First-principles data

compound  symmetry  method  result
Ho$_4$Ni$_{13}$C$_4$  Cmmm  r2SCAN meta-GGA  bare Drude plasma energy 2.13 eV; smallest eigenvalue of the unscreened plasma frequency tensor 1.89 eV; lowest plasmon excitation energy 13.99 eV; LSPR quality factor −ε′/ε″ (λ = 633 nm) 0.05; percentage of solar radiation absorbed by an opaque slab 44 %; visible light transmission (VLT) through a 10 nm film 27 %
Ag6AuGa  P4/mmm  r2SCAN meta-GGA  bare Drude plasma energy 7.04 eV; smallest eigenvalue of the unscreened plasma frequency tensor 6.77 eV; LSPR quality factor −ε′/ε″ (λ = 633 nm) 2.8; percentage of solar radiation absorbed by an opaque slab 14 %; visible light transmission (VLT) through a 10 nm film 38 %; spectral width of the indefinite-permittivity range 0.00 eV
LaAgSi$_2$  Cmcm  r2SCAN meta-GGA  bare Drude plasma energy 3.71 eV; smallest eigenvalue of the unscreened plasma frequency tensor 3.39 eV; lowest plasmon excitation energy 14.06 eV; percentage of solar radiation absorbed by an opaque slab 45 %; visible light transmission (VLT) through a 10 nm film 26 %; spectral width of the indefinite-permittivity range 0.00 eV
Sr$_3$In$_4$Bi$_4$  Immm  r2SCAN+rVV10  bare Drude plasma energy 3.19 eV; smallest eigenvalue of the unscreened plasma frequency tensor 2.46 eV; lowest plasmon excitation energy 11.40 eV; percentage of solar radiation absorbed by an opaque slab 44 %; visible light transmission (VLT) through a 10 nm film 21 %; spectral width of the indefinite-permittivity range 0.00 eV
Ag$_4$Au$_7$Al  P$\bar{3}$m1  r2SCAN meta-GGA  bare Drude plasma energy 7.30 eV; smallest eigenvalue of the unscreened plasma frequency tensor 6.35 eV; LSPR quality factor −ε′/ε″ (λ = 633 nm) 2.8; percentage of solar radiation absorbed by an opaque slab 20 %; visible light transmission (VLT) through a 10 nm film 47 %; spectral width of the indefinite-permittivity range 0.00 eV
Sr6Pd2Au  P-31m  r2SCAN meta-GGA  bare Drude plasma energy 2.12 eV; smallest eigenvalue of the unscreened plasma frequency tensor 1.88 eV; lowest plasmon excitation energy 9.27 eV; LSPR quality factor −ε′/ε″ (λ = 633 nm) 0.91; percentage of solar radiation absorbed by an opaque slab 40 %; visible light transmission (VLT) through a 10 nm film 51 %
NbV$_4$Sn  F$\bar{4}$3m  r2SCAN meta-GGA  bare Drude plasma energy 3.41 eV; lowest plasmon excitation energy 18.61 eV; LSPR quality factor −ε′/ε″ (λ = 633 nm) 0.15; percentage of solar radiation absorbed by an opaque slab 37 %; visible light transmission (VLT) through a 10 nm film 17 %; avg. Im ε$_{inter}$ for λ from 800 to 2500 nm 55
Rh$_5$Sn$_2$Ge  Pbam  r2SCAN meta-GGA  bare Drude plasma energy 2.41 eV; smallest eigenvalue of the unscreened plasma frequency tensor 2.08 eV; lowest plasmon excitation energy 20.28 eV; LSPR quality factor −ε′/ε″ (λ = 633 nm) 0.14; percentage of solar radiation absorbed by an opaque slab 42 %; visible light transmission (VLT) through a 10 nm film 21 %
Ni$_8$SbAs$_2$  C2/m  r2SCAN meta-GGA  bare Drude plasma energy 3.36 eV; smallest eigenvalue of the unscreened plasma frequency tensor 2.87 eV; lowest plasmon excitation energy 18.82 eV; LSPR quality factor −ε′/ε″ (λ = 633 nm) 0.18; percentage of solar radiation absorbed by an opaque slab 42 %; visible light transmission (VLT) through a 10 nm film 27 %
Sr$_2$Ag$_2$In$_3$  C2/m  r2SCAN meta-GGA  bare Drude plasma energy 4.20 eV; smallest eigenvalue of the unscreened plasma frequency tensor 3.47 eV; lowest plasmon excitation energy 10.13 eV; LSPR quality factor −ε′/ε″ (λ = 633 nm) 0.67; percentage of solar radiation absorbed by an opaque slab 34 %; visible light transmission (VLT) through a 10 nm film 29 %
Sr$_2$Pd$_3$Ga$_2$  C2/m  r2SCAN meta-GGA  bare Drude plasma energy 4.20 eV; smallest eigenvalue of the unscreened plasma frequency tensor 2.53 eV; lowest plasmon excitation energy 10.64 eV; LSPR quality factor −ε′/ε″ (λ = 633 nm) 0.49; percentage of solar radiation absorbed by an opaque slab 42 %; visible light transmission (VLT) through a 10 nm film 43 %
LaPt$_2$Ge  Pnma  r2SCAN meta-GGA  bare Drude plasma energy 2.20 eV; smallest eigenvalue of the unscreened plasma frequency tensor 1.88 eV; lowest plasmon excitation energy 12.97 eV; percentage of solar radiation absorbed by an opaque slab 47 %; visible light transmission (VLT) through a 10 nm film 20 %; spectral width of the indefinite-permittivity range 0.00 eV
Ni8Al  I4/mmm  r2SCAN meta-GGA  bare Drude plasma energy 5.53 eV; smallest eigenvalue of the unscreened plasma frequency tensor 5.47 eV; LSPR quality factor −ε′/ε″ (λ = 633 nm) 0.46; percentage of solar radiation absorbed by an opaque slab 30 %; visible light transmission (VLT) through a 10 nm film 21 %; avg. Im ε$_{inter}$ for λ from 800 to 2500 nm 42
Mg$_6$RhPt$_2$  P$\bar{3}$m1  r2SCAN meta-GGA  bare Drude plasma energy 5.22 eV; smallest eigenvalue of the unscreened plasma frequency tensor 4.97 eV; lowest plasmon excitation energy 13.51 eV; LSPR quality factor −ε′/ε″ (λ = 633 nm) 0.56; percentage of solar radiation absorbed by an opaque slab 33 %; visible light transmission (VLT) through a 10 nm film 31 %
Nb$_5$Ru$_4$Si$_4$  I4/m  r2SCAN meta-GGA  bare Drude plasma energy 3.35 eV; smallest eigenvalue of the unscreened plasma frequency tensor 3.17 eV; lowest plasmon excitation energy 21.43 eV; percentage of solar radiation absorbed by an opaque slab 40 %; visible light transmission (VLT) through a 10 nm film 15 %; spectral width of the indefinite-permittivity range 0.00 eV
LaRh$_2$P  Cmcm  r2SCAN meta-GGA  bare Drude plasma energy 3.25 eV; smallest eigenvalue of the unscreened plasma frequency tensor 2.75 eV; lowest plasmon excitation energy 14.06 eV; percentage of solar radiation absorbed by an opaque slab 48 %; visible light transmission (VLT) through a 10 nm film 27 %; spectral width of the indefinite-permittivity range 0.00 eV
La$_2$Ni$_4$GeSi$_3$  P$\bar{4}$m2  r2SCAN meta-GGA  bare Drude plasma energy 4.33 eV; smallest eigenvalue of the unscreened plasma frequency tensor 2.97 eV; lowest plasmon excitation energy 15.28 eV; percentage of solar radiation absorbed by an opaque slab 44 %; visible light transmission (VLT) through a 10 nm film 34 %; spectral width of the indefinite-permittivity range 0.00 eV
SrPdZnGa  R3m  r2SCAN meta-GGA  bare Drude plasma energy 4.74 eV; smallest eigenvalue of the unscreened plasma frequency tensor 1.99 eV; lowest plasmon excitation energy 3.22 eV; width Δ(ħω) of the transparency band above the plasmon 0.00 eV; LSPR quality factor −ε′/ε″ (λ = 633 nm) 1.1; percentage of solar radiation absorbed by an opaque slab 36 %
TlMo$_3$Se$_3$  P6$_3$/m  r2SCAN meta-GGA  bare Drude plasma energy 1.71 eV; smallest eigenvalue of the unscreened plasma frequency tensor 0.14 eV; lowest plasmon excitation energy 0.72 eV; onset of interband transitions 1.86 eV; width Δ(ħω) of the transparency band above the plasmon 1.13 eV; percentage of solar radiation absorbed by an opaque slab 61 %
La$_3$NiPd  P2$_1$/m  r2SCAN meta-GGA  bare Drude plasma energy 2.28 eV; smallest eigenvalue of the unscreened plasma frequency tensor 1.92 eV; lowest plasmon excitation energy 10.33 eV; LSPR quality factor −ε′/ε″ (λ = 633 nm) 0.44; percentage of solar radiation absorbed by an opaque slab 37 %; visible light transmission (VLT) through a 10 nm film 26 %
AgSc3N  Imma, no. 74  r2SCAN meta-GGA  bare Drude plasma energy 2.50 eV; smallest eigenvalue of the unscreened plasma frequency tensor 2.28 eV; lowest plasmon excitation energy 12.42 eV; percentage of solar radiation absorbed by an opaque slab 56 %; visible light transmission (VLT) through a 10 nm film 35 %; spectral width of the indefinite-permittivity range 0.00 eV
Zr5Ni  P4/mmm  r2SCAN meta-GGA  bare Drude plasma energy 3.86 eV; smallest eigenvalue of the unscreened plasma frequency tensor 2.83 eV; lowest plasmon excitation energy 16.81 eV; LSPR quality factor −ε′/ε″ (λ = 633 nm) 0.30; percentage of solar radiation absorbed by an opaque slab 35 %; visible light transmission (VLT) through a 10 nm film 23 %
ZrAu$_6$Ga  C2/m  r2SCAN meta-GGA  bare Drude plasma energy 3.64 eV; smallest eigenvalue of the unscreened plasma frequency tensor 2.75 eV; lowest plasmon excitation energy 11.58 eV; LSPR quality factor −ε′/ε″ (λ = 633 nm) 0.23; percentage of solar radiation absorbed by an opaque slab 38 %; visible light transmission (VLT) through a 10 nm film 19 %
AuAsTe2  P4/mmm  r2SCAN+rVV10  bare Drude plasma energy 9.09 eV; lowest plasmon excitation energy 17.05 eV; LSPR quality factor −ε′/ε″ (λ = 633 nm) 1.1; percentage of solar radiation absorbed by an opaque slab 14 %; visible light transmission (VLT) through a 10 nm film 19 %; spectral width of the indefinite-permittivity range 0.00 eV
Ca$_3$Pd$_5$Zn$_2$  P4/mbm  r2SCAN meta-GGA  bare Drude plasma energy 4.42 eV; smallest eigenvalue of the unscreened plasma frequency tensor 3.85 eV; lowest plasmon excitation energy 8.97 eV; LSPR quality factor −ε′/ε″ (λ = 633 nm) 0.40; percentage of solar radiation absorbed by an opaque slab 33 %; visible light transmission (VLT) through a 10 nm film 33 %
La$_6$Ir$_2$TeSe$_3$  C2/m  r2SCAN+rVV10  bare Drude plasma energy 1.93 eV; smallest eigenvalue of the unscreened plasma frequency tensor 1.25 eV; lowest plasmon excitation energy 11.41 eV; percentage of solar radiation absorbed by an opaque slab 64 %; visible light transmission (VLT) through a 10 nm film 58 %; spectral width of the indefinite-permittivity range 0.00 eV
CoNi2Zn  Pmmm  r2SCAN meta-GGA  bare Drude plasma energy 6.06 eV; smallest eigenvalue of the unscreened plasma frequency tensor 5.46 eV; lowest plasmon excitation energy 11.90 eV; LSPR quality factor −ε′/ε″ (λ = 633 nm) 0.66; percentage of solar radiation absorbed by an opaque slab 31 %; visible light transmission (VLT) through a 10 nm film 25 %
Y$_2$Ni$_3$AgSn$_4$  P$\bar{4}$m2  r2SCAN meta-GGA  bare Drude plasma energy 4.80 eV; smallest eigenvalue of the unscreened plasma frequency tensor 4.39 eV; lowest plasmon excitation energy 14.24 eV; percentage of solar radiation absorbed by an opaque slab 44 %; visible light transmission (VLT) through a 10 nm film 32 %; spectral width of the indefinite-permittivity range 0.00 eV
RhIrO4  Cmmm  r2SCAN meta-GGA  bare Drude plasma energy 2.95 eV; smallest eigenvalue of the unscreened plasma frequency tensor 2.84 eV; lowest plasmon excitation energy 10.49 eV; percentage of solar radiation absorbed by an opaque slab 64 %; visible light transmission (VLT) through a 10 nm film 65 %; spectral width of the indefinite-permittivity range 0.00 eV
Sc$_3$Mg$_2$Ru  Cmmm  r2SCAN meta-GGA  bare Drude plasma energy 2.41 eV; smallest eigenvalue of the unscreened plasma frequency tensor 2.05 eV; lowest plasmon excitation energy 12.24 eV; LSPR quality factor −ε′/ε″ (λ = 633 nm) 0.05; percentage of solar radiation absorbed by an opaque slab 44 %; visible light transmission (VLT) through a 10 nm film 25 %
Ba2RhIrIn4  Amm2  r2SCAN meta-GGA  bare Drude plasma energy 3.67 eV; smallest eigenvalue of the unscreened plasma frequency tensor 2.73 eV; lowest plasmon excitation energy 10.81 eV; LSPR quality factor −ε′/ε″ (λ = 633 nm) 0.24; percentage of solar radiation absorbed by an opaque slab 43 %; visible light transmission (VLT) through a 10 nm film 35 %
YRuPdSi$_2$  I$\bar{4}$m2  r2SCAN meta-GGA  bare Drude plasma energy 4.20 eV; smallest eigenvalue of the unscreened plasma frequency tensor 3.66 eV; lowest plasmon excitation energy 16.67 eV; LSPR quality factor −ε′/ε″ (λ = 633 nm) 0.34; percentage of solar radiation absorbed by an opaque slab 43 %; visible light transmission (VLT) through a 10 nm film 32 %